DFT results

formula & space group & case & method & remark & nearest-neighbor Rh–N distance [Å] & radial force constant of the shortest Rh–N pair [eV/Å²] & rhodium–nitrogen separation for the 2nd to 3rd closest neighbouring nitrogen atoms [Å] & Rh–N stretching force constant for the 2nd to 3rd nearest N atoms [eV/Å²] & d(Rh–N) for the 4th nearest N atom [Å] & Rh–N stretching force constant for the 4th nearest N atom [eV/Å²] \\
\hline
β-Si₃N₄ & P6₃/m & rhodium substituting for silicon, net charge +1 e & DFT-HSE06 & its small supercell probably lowers the symmetry & 1.80 & 25.8 & 1.90 & 16.2 & 1.93 & 13.0 \\